At the r²SCAN level, AlFeRh2 [P4/mmm] shows a real relative permittivity (n² − k²) at 633 nm of 6.5 and an optical dielectric constant (imaginary part, 633 nm) of 20.
According to r²SCAN, AuLa2C2 [C2/c] (remark: elastically unstable) has a theoretical density of 7.58 g/cc.
According to HSE, C4H10Cl4HfSe2 [P21] has a computed minimum direct energy gap of 4.56 eV, a computed E_gap with SO coupling of 4.53 eV and a computed minimum vertical band gap in the presence of SOC of 4.53 eV.
At the r2SCAN+rVV10 level, MgYKBr6 [P-31c] shows a K 3p electron count per atom (filled states) of 6.0, an occupied K 3p band center relative to the valence band maximum of -11.57 eV, an Y 4d electron count per atom (filled states) of 1.6, a Br 4p electron count per atom (filled states) of 5.6 and an occupied Br 4p band center relative to the valence band maximum of -1.10 eV.